Computed values

At the rev-vdW-DF2 level, the reaction W((CH3)3CN)2(N(CH3)2)2* → W((CH3)3CN)2(N(CH3)2)* + N(CH3)2* on Si-terminated tetragonal WSi2(112) shows a W-N distance in the transition state (breaking bond) of 2.96 Å, a magnitude of the transition state's imaginary frequency (rigid slab) of 67 cm-1, a net Bader charge on the adsorbate in the transition state of -0.78 e and a zero-point correction to the forward barrier of -0.05 eV.